DFT results

formula & symmetry & case & theory & remark & result \\
\hline
surface reaction CH$_{3}$CH(CH$_{3}$)OH_ads → CH$_{3}$CH(CH$_{3}$)O_ads + H_ads on Mo(110) with 2.9 × 10¹⁴ cm⁻² of preadsorbed (CH$_{3}$)$_{3}$CN & - & slab cell with a surface area of 1.75 nm² & RPBE//rev-vdW-DF2 & the clean surface's cell may differ in width & change in transition-state energy from the clean surface, with both energies relative to the gas 1.23 eV \\
a single Ir adatom on Au(111) & - & - & RPBE & the same calculation in r2SCAN+rVV10 missed its lab check on metal adatoms; functionals disagree on its spin & adatom adsorption energy E$_{ads}$ (gas-phase atom as zero, negative if bound) -3.070 eV \\
bare anatase TiO2(101) & - & ordered monolayer of the carboxylic acid C13H23F3O2 (R-COOH → RCOO* + H*, R = 12,12,12-trifluorododecyl, H* on a surface anion) & rev-vdW-DF2 & not checked against measurements; a small difference, which magnifies errors & reaction energy per additional molecule as coverage goes from 2.58 to 3.45 nm⁻² (negative if favourable) -2.3 eV \\
InGaZnO$_{4}$ (R3m) containing 1.4×10²¹ cm⁻³ of I_O defects (2.78% of O sites) & - & Ga and Zn in different layers, q = 0 dopant with periodic images, nearest neighbors 1 Ga and 3 Zn, r2SCAN lattice of the undoped host, no SOC & HSE06 on r²SCAN geometries & not checked against measurements & number of free electrons per dopant atom 1; calculated forbidden energy gap of the dopant-free host 2.995 eV \\
the gas-phase ion-pair formation e⁻ + LaH(OEt)2 → LaH(OEt)⁺ + OEt⁻ + e⁻ & - & - & B2GP-PLYP-D3(BJ)//ωB97X-D3(BJ) & not checked against measurements & thermodynamic threshold (T = 0 K) 8.26 eV \\
beta-Ga2O3 & C2/m & Al on Ga's site next to a vacancy of O, on the Ga site with 6 O neighbours at a mean 2.00 Å and the O site with 4 Ga neighbours at a mean 2.01 Å, net spin 0 μB at charge +2 and 1 μB at charge +1, in a metastable form at charge +1 & r²SCAN + one-dimensional multiphonon theory with HSE06 coupling & one charge is never the lowest (negative U); it has rearranged away from the named sites; the pair isn't bound at some charges; from an extrapolated curve; near or past the s-wave limit, so it only shows fast capture; such values missed their lab check badly, and real capture can be far faster & direct non-radiative multiphonon capture cross-section for electrons at room temperature, defect initially in charge state +2 5.5e-14 cm² \\
cubic BN & - & Zn interstitial, at the energy minimum of the migration path & PBEsol & not checked against measurements & lowest principal elastic dipole moment at charge 0 (positive sign: defect expands the lattice) 35.0 eV; intermediate eigenvalue of the elastic dipole tensor in charge state 0 (positive for lattice expansion) 41.8 eV; elastic dipole tensor, max. principal value (q = 0, > 0 for expansion) 69.3 eV \\
monoclinic HfO2 & P21/c & Sc on Hf's site next to interstitial H, charge +1, spin 1/2, about C1 symmetry, nucleus: O with 3 Hf at 2.02 to 2.21 Å, 2.74 Å from the atom with the most spin & r²SCAN on HSE06 geometries & - & quadrupolar coupling constant χ of oxygen-17 -1.02 MHz; site spin magnetisation (Voronoi-cell integration) 0.071 electrons \\
the reaction SiH3N(CH3)2* → SiH2N(CH3)2* + H* on Si-terminated tetragonal WSi2(112) precovered with 8.0 Cl per nm² & - & 1.24 nm² cell & harmonic transition-state theory on optB88-vdW//rev-vdW-DF2 & the same calculation in rev-vdW-DF2 missed its lab check on clean surfaces' barriers; the surface itself rearranges; the layer has a lower arrangement that the search missed; may include a further rebuilding of the surface; may be too fast, as any rise to the separated fragments isn't counted & log10(k$_{1}$/s⁻¹), forward step, T = 200 °C -5.7; log10(k$_{1}$/s⁻¹), forward step, T = 300 °C -2.7; log10(k$_{1}$/s⁻¹), forward step, T = 400 °C -0.6 \\
reaction Ru(C6H6)(chd)* + O* → Ru(cyclo[CCHCHCHCHCH])(chd)* + OH* on Ru(10-11) & - & chd: 1,3-cyclohexadiene & optB88-vdW//rev-vdW-DF2 & this method puts whole depositions too far uphill; an adsorbate's ring lies on the surface, and has nearly left its metal & energy of reaction with all species adsorbed separately -2.47 eV \\
low quartz (SiO$_{2}$) & - & pair made of a Zr-on-Si substitution and a Ga-on-Si substitution, spin magnetic moments of 2 and 1 μB in charge states +1 and 0, respectively, metastable in charge state +1 & HISS & the same atoms are lower as another defect; from an extrapolated curve; such barriers missed their lab check, and real ones can be far lower & classical hole capture barrier at charge 0 from the configuration coordinate diagram 0.09 eV; hole capture barrier from Marcus theory (initial charge state 0) 0.10 eV \\
Pca2₁ ZrO$_{2}$ & - & (101)-oriented film at 0% biaxial strain, lowest unconstrained polarization-switching path found for 32 formula units & r²SCAN+rVV10 & - & volume per cation site at the transition state 33.90 Å³; calculated E$_{gap}$ (at the transition state) 4.72 eV \\